Calculated properties

formula; space group; method; fraction of the scattering of heat-carrying phonons arising from four-phonon (4ph) processes in an HSE06 Boltzmann transport calculation at room temperature [%]; MFP below which phonons contribute 50% of κ_lat at room temperature (HSE06, BTE) [nm]; increase in lattice thermal conductivity on isotopic purification at room temperature (HSE06) [%]
Cu₃MgO₆H₆Cl₂; P-3m1, no. 164; HSE06+D3; 14.5; 32.4; 2.1